Calculated properties

trigonal SnMo2WS8 (P3m1, trigonal), neutral Mo vacancy (site 2 of 2), 36-atom host supercell | OFR2 | D(E) averaged from about 0.4 eV below to about 0.4 eV above E_F: 0.140 states/eV per atom
monoclinic Pt2NbS3Te3 (Cm, monoclinic) | r2SCAN+rVV10 | D(E) averaged from about 0.4 eV below to about 0.4 eV above E_F: 0.498 states/eV per atom
tetragonal Ga3CuPd4Sr2 (P-4m2, tetragonal), Zn-for-Pd substitution (site 1 of 3), x_Zn = 25% | MS-B86bl | D(E) averaged from about 0.4 eV below to about 0.4 eV above E_F: 0.447 states/eV per atom
orthorhombic AlHf3N (Cmcm, orthorhombic), Ta-for-Hf substitution (15-fold site), substituted fraction x = 1/18 | r2SCAN+SOC | D(E) averaged from about 0.4 eV below to about 0.4 eV above E_F: 0.444 states/eV per atom
trigonal Ni4Zr3Si2 (P31m, trigonal), neutral Ni-on-Zr antisite defect, 27-atom host supercell | BEEF-vdW | D(E) averaged from about 0.4 eV below to about 0.4 eV above E_F: 0.780 states/eV per atom
CaCu2In (Pmma), neutral Ca vacancy, 32-atom cell | PBEsol | D(E) averaged from about 0.4 eV below to about 0.4 eV above E_F: 0.418 states/eV per atom
cubic Zn20Fe2Ti (Fd-3m, cubic) | PBEsol | D(E) averaged from about 0.4 eV below to about 0.4 eV above E_F: 0.327 states/eV per atom | isotropic shear modulus μ (Hill approximation): 63.84 GPa | Young's modulus (Voigt–Reuss–Hill average): 161.8 GPa | elastic stiffness coefficient c11: 192.2 GPa | elastic stiffness coefficient c12: 77.55 GPa | elastic stiffness coefficient c44: 68.60 GPa
tetragonal Ni8PtFe6Mn (I4mm, tetragonal), Co-for-Fe substitution (site 3 of 6), x_Co = 16.7% | r2SCAN | D(E) averaged from about 0.4 eV below to about 0.4 eV above E_F: 0.628 states/eV per atom | spin polarization near the Fermi level: -58.04 % | total spin magnetic moment of the cell: 26.39 Bohr magnetons | maximum spin magnetic moment on a single atom: 3.547 Bohr magnetons
Nb3Ni2 (I4/mmm), neutral Ni-on-Nb antisite (14-fold site), 25-atom cell | r2SCAN | D(E) averaged from about 0.4 eV below to about 0.4 eV above E_F: 0.966 states/eV per atom
Ni2Ge (P-62m), neutral Ni vacancy (12-fold site), 27-atom cell | SCAN+rVV10 | D(E) averaged from about 0.4 eV below to about 0.4 eV above E_F: 0.445 states/eV per atom
hexagonal AuHf2N (P63/mmc, hexagonal), Sb-for-Au substitution, substituted fraction x = 1/8 | HSEsol | D(E) averaged from about 0.4 eV below to about 0.4 eV above E_F: 0.311 states/eV per atom
TaS2 (R-3m), Bi substituting for S (site 1 of 2), 1 in 16 | r2SCAN | D(E) averaged from about 0.4 eV below to about 0.4 eV above E_F: 0.464 states/eV per atom
orthorhombic Ni2Cu3Rh3 (Amm2, orthorhombic) | PBEsol (remark: doubtful) | D(E) averaged from about 0.4 eV below to about 0.4 eV above E_F: 1.472 states/eV per atom
hexagonal Ag7Pd2 (P-62m, hexagonal), neutral Pd-on-Ag antisite defect (13-fold site), 27-atom host supercell | r2SCAN | D(E) averaged from about 0.4 eV below to about 0.4 eV above E_F: 0.280 states/eV per atom
cubic CoTi2 (Fd-3m, cubic), Bi-for-Ti substitution (6-fold site), substituted fraction x = 1/16 | HSE06 | D(E) averaged from about 0.4 eV below to about 0.4 eV above E_F: 0.628 states/eV per atom
YAuBi2 (P4/mmm), Sn substituting for Bi, 1 in 16 | BEEF-vdW | D(E) averaged from about 0.4 eV below to about 0.4 eV above E_F: 0.484 states/eV per atom
tetragonal Mo8Ti (I4/mmm, tetragonal), neutral Ti-on-Mo antisite defect (next to 6 Mo and 2 Ti), 27-atom host supercell | r2SCAN | D(E) averaged from about 0.4 eV below to about 0.4 eV above E_F: 0.582 states/eV per atom
cubic PuB12 (plutonium dodecaboride) (Fm-3m, cubic) | PBEsol+SOC | D(E) averaged from about 0.4 eV below to about 0.4 eV above E_F: 0.264 states/eV per atom | maximum spin magnetic moment on a single atom: 3.758 Bohr magnetons | largest absolute orbital contribution to an atom's magnetic moment: 1.494 Bohr magnetons
monoclinic InZnMg3 (C2/m, monoclinic), neutral Mg vacancy (next to 3 In, 7 Mg and 3 Zn), 30-atom host supercell | r2SCAN+SOC | D(E) averaged from about 0.4 eV below to about 0.4 eV above E_F: 0.356 states/eV per atom
orthorhombic Zr5C4N (Immm, orthorhombic), neutral N-on-C antisite defect (site 1 of 2), 30-atom host supercell | r2SCAN | D(E) averaged from about 0.4 eV below to about 0.4 eV above E_F: 0.166 states/eV per atom
tetragonal Co2La2GeSi (P4mm, tetragonal), Ga-for-Ge substitution, substituted fraction x = 1/4 | r2SCAN | D(E) averaged from about 0.4 eV below to about 0.4 eV above E_F: 0.701 states/eV per atom | spin polarization near the Fermi level: 0.81 % | total spin magnetic moment of the cell: 4.259 Bohr magnetons | maximum spin magnetic moment on a single atom: 0.767 Bohr magnetons
tetragonal GaNi4Sc2Ge3 (P-4m2, tetragonal), Zn-for-Ge substitution (4-fold site), substituted fraction x = 1/12 | HISS | D(E) averaged from about 0.4 eV below to about 0.4 eV above E_F: 0.452 states/eV per atom
triclinic Sn2CuAu (P1, triclinic), neutral Sn-on-Cu antisite defect (site 1 of 3), 24-atom host supercell | HSE06 | D(E) averaged from about 0.4 eV below to about 0.4 eV above E_F: 0.331 states/eV per atom
orthorhombic CoW3B3 (Cmcm, orthorhombic), Mo-for-W substitution (15-fold site), substituted fraction x = 1/18 | PBEsol | D(E) averaged from about 0.4 eV below to about 0.4 eV above E_F: 0.428 states/eV per atom